Computed values

Formula & Space group & Functional & Result \\
\hline
tetragonal Ba2Zn5Si3 & P4mm & r2SCAN & Ba 5d partial density of states at the Fermi level per eV per Ba atom 0.33; Zn 3d partial density of states at the Fermi level per eV per Zn atom 0.010; Si 3p partial density of states at the Fermi level per eV per Si atom 0.34 \\
tetragonal Ca2ScRh5Si2 & P4/mbm & r2SCAN & Ca 3d partial density of states at the Fermi level per eV per Ca atom 0.18; Sc 3d partial density of states at the Fermi level per eV per Sc atom 0.32; Rh 4d partial density of states at the Fermi level per eV per Rh atom 0.29; Si 3p partial density of states at the Fermi level per eV per Si atom 0.30 \\
orthorhombic Mg8Ag2In & Imm2 & r2SCAN & Ag 4d partial density of states at the Fermi level per eV per Ag atom 0.021; In 5s partial density of states at the Fermi level per eV per In atom 0.059; In 5p partial density of states at the Fermi level per eV per In atom 0.48 \\
YCuSi2 & P21/m & r2SCAN & Y 4d partial density of states at the Fermi level per eV per Y atom 0.22; Cu 3d partial density of states at the Fermi level per eV per Cu atom 0.047; Si 3p partial density of states at the Fermi level per eV per Si atom 0.11 \\